First-principles data

We ran RPBE//rev-vdW-DF2 on IrCl(CO) on the (111) surface of iridium precovered with 3.9 CO species per nm² (1.03 nm² of surface per periodic cell) (remark: the same calculation in rev-vdW-DF2 missed its lab check on clean surfaces) and found that its formation energy (reference states: Ir(s), CH<sub>4</sub>(g), H<sub>2</sub>O(g), HCl(g), H<sub>2</sub>(g)) is 1.94 eV and its change in E<sub>ads</sub> with respect to the pristine surface (positive = less strongly bound) is 0.34 eV.